[DD-PBE0 on HSE06 geometries] α-alumina, defect pair of Al-site Ge and an Al vacancy (GeAl–VAl), charge -1, spin 1/2, about C1 symmetry, nucleus: O with 4 Al at 1.87 to 2.02 Å, 2.5 Å from the atom with the most spin: isotropic part of the ¹⁷O hyperfine tensor = -17.2 MHz, ¹⁷O dipolar hyperfine coupling T (A∥ = a_iso + 2T) = -15.7 MHz, ¹⁷O quadrupole coupling constant = -1.17 MHz, spin density integrated over the atom's Voronoi cell = 0.086 electrons